First-principles data

Calculations on splitting of Ir(CH2CHCH2)(CO)3* into co-products Ir(CH2CHCH2)(CO)2* and CO* on the (111) face of iridium with rev-vdW-DF2 (remark: this method puts whole depositions too far uphill; a bond is so stretched that an adsorbate may be little more than its pieces; a ligand is bound by another atom than usual) yield a reaction energy for separately adsorbed reactants and products of -0.74 eV.